Computed values

| Crystal | Space group | Case | Functional | Remark | Result |
|---|---|---|---|---|---|
| Cd3 Se7 Zn4 | R3m, No. 160 | (0001) biaxial strain, ε = +2% | HSE | without LO-TO splitting | maximum zone-center phonon frequency (no LO-TO splitting) 236 cm⁻¹ |
| Ca2 O6 Sr1 Te1 | R-3, No. 148 | - | r²SCAN+D4 | - | static dielectric constant ε0 11.3 |
| Zr6Zn2P | P-62m | - | HSE | - | volume 20.0 Å³/atom |
| Au1 Cu1 In2 | Amm2, No. 38 | - | GGA-PBEsol | doubtful: the k-mesh, or the interpolation on it, may be too coarse | unit-cell edge length a 3.283 Å; b-axis lattice constant 3.144 Å; lattice parameter c 14.92 Å |